With rev-vdW-DF2, we obtain for Zn2In2S2Se3 [P-3m1] a D_calc of 5.149 g cm⁻³, a mean nearest-neighbour distance of 2.528 Å, a unit-cell parameter a of 3.921 Å, a c lattice constant of 16.02 Å and an avg. NN distance at the In site (4 neighbors) of 2.577 Å. With HSE06+D3(BJ), we obtain for Te2SbAsCl2 [Cm] (remark: without LO-TO splitting) a highest Γ-point phonon frequency of 257 cm^-1. With DFT (r2SCAN), we obtain for MoCo5Al2 [R-3m] (remark: doubtful) a net magnetic moment μ of 1.02 Bohr magnetons per atom. Calculations on Ti3Ru2In3 [P-62m] with SevenNet-0 (machine-learned potential) (remark: without LO-TO splitting) yield a highest Γ-point phonon frequency of 216 cm^-1. With PET-OMAD-S (machine-learned potential), we obtain for D022 TaPd3 [I4/mmm] a G_H of 93.66 GPa, an aggregate Young's modulus Y (VRH) of 246.2 GPa, a c11 of 300.1 GPa, a c12 of 193.4 GPa, a c13 of 170.7 GPa and a c33 of 322.6 GPa. With DFT-PBEsol, we obtain for C11b Cr2Al [I4/mmm] (+1.5% uniaxial strain along [001], other dimensions held) a computed E_gap of 0.00 eV. Calculations on ordered In0.6Ga0.4P0.4As0.6 [Imm2] with hybrid DFT (HSE06) yield a formation energy from the elements of -0.38 eV atom⁻¹. With DFT-PBEsol, we obtain for Rb2Pt3S4 [Fmmm] a total (electronic + ionic) dielectric constant of 10.5. With OFR2, we obtain for MnCo2In [Fm-3m] a formation energy from the elements of 0.01 eV atom⁻¹. Calculations on NbCr3C4 [Pm-3m] with DFT (r2SCAN) yield a net magnetic moment μ of 0.80 Bohr magnetons per atom. Calculations on Na2ScSbSe4 [P2/m] with hybrid DFT (HSE06) yield a computed lowest direct band-gap energy E_dir of 1.859 eV. Calculations on Cu2Cr3TaS8 [R-3m] with hybrid DFT (HSE06) (remark: not the ground state) yield an average volume per atom of 17.8 A^3/atom. With PET-OMat-S (machine-learned potential), we obtain for ZrFeCo4 [F-43m] (remark: without LO-TO splitting) a highest Γ-point phonon frequency of 339 cm^-1. Calculations on AuRh7 [Fm-3m] (+2.4% uniaxial strain parallel to [110]) with OFR2 yield a density of states within about 0.2 eV of the Fermi energy of 1.692 states/eV per atom. Calculations on BaNbP2 [R-3m] with hybrid DFT (HSE06) yield a computed E_gap of 0.00 eV. With DFT (r2SCAN), we obtain for Y2Si2O7 (yttrium disilicate) [Fd-3m] a formation energy from the elements of -3.41 eV atom⁻¹.